Ca4Sn2SeO7 [Pm] was studied in r2SCANh, where its computed lowest direct band-gap energy E_dir equals 1.437 eV.
Within SOGGA, K2NiF4-type Ca₂SiO₄ ((100) biaxial strain, ε = +1%) is found to have a computed lowest direct band-gap energy E_dir of 4.981 eV.
LaCaNaBr₆ [P3, no. 143] ((112̄0) biaxial strain, ε = -1.5%) was studied in DFT-HSE06, where its computed lowest direct band-gap energy E_dir equals 4.946 eV.
CdZnSc4O8 [F-43m] was studied in CAM-B3LYP, where its computed lowest direct band-gap energy E_dir equals 7.957 eV.
Within HISS+SOC, Hf3Si3N8 [R-3m] is found to have a computed lowest direct band-gap energy E_dir of 3.465 eV, a directional harmonic mean hole mass ⟨1/mh*⟩⁻¹ of 0.624 mₑ, a VRH shear modulus G of 108.5 GPa, a polycrystalline Young's modulus (Hill) of 286.9 GPa, a C11 of 417.8 GPa and a C12 of 203.5 GPa.
Within DFT (LDA), ordered Cd₀.₅Zn₀.₅S [P4̄m2, no. 115] (at a pressure of 0.5 GPa) is found to have a computed lowest direct band-gap energy E_dir of 1.225 eV.
Measurements on Ru2Ge3 (tetragonal (high-temperature), P-4c2) at ambient pressure find a band gap of 0.34 eV (high-temperature phase, from resistivity, resistivity vs temperature). Ru₂Ge₃ [P4̄c2, no. 116] (at a pressure of 6 GPa) was studied in DFT-HSE06, where its computed lowest direct band-gap energy E_dir equals 0.741 eV.
Within DFT-HSE06, Na2CaSnSTe3 [Cm] is found to have a computed lowest direct band-gap energy E_dir of 2.001 eV.